Crystal  Symmetry  System  Theory  V/N [Å^3/atom]
hafnium zirconate  I4_1md  -  CHGNet 0.3.0 (machine-learned potential)  13
WTaO4  Pmn2_1  at 12 GPa  MACE-MPA-0 (machine-learned potential)  12